Simulation summary

Calculations on V_O with added N near the a-SiO2/a-InGaZnO4 interface (model 2) (a-InGaZnO4 side of interface 1, d = 3.2 Å) with r²SCAN (remark: one site in one model; shallow levels aren't counted) yield a q(EF = E_VBM), a-InGaZnO4 of 1 e and a stable charge state at the CBM of amorphous InGaZnO4 of -1 e.
With r²SCAN, we obtain for interstitial O near the a-Al2O3/a-InGaZnO4 interface (2.3 Å from interface 1 in a-InGaZnO4, bonded to 2 O for q = +2 and to 2 Ga + 1 Zn for q = -2) (remark: one site in one model; shallow levels aren't counted; includes a wider rearrangement of the stack; the defect moves or rebonds away from this site) a q(EF = E_VBM), a-InGaZnO4 of 2 e and a stable charge state at the CBM of amorphous InGaZnO4 of -2 e.
Calculations on interstitial O near the a-HfO2/a-InGaZnO4 interface (interface 1, depth 3.9 Å into a-HfO2, CN(Hf) = 3 and CN(O) = 1 for charge +2, CN(Hf) = 3 for charge -2) with r²SCAN (remark: one site in one model; shallow levels aren't counted; includes a wider rearrangement of the stack; the defect moves or rebonds away from this site; its depth differs with its charge) yield a q(EF = E_VBM), a-InGaZnO4 of 2 e and a stable charge state at the CBM of amorphous InGaZnO4 of -2 e.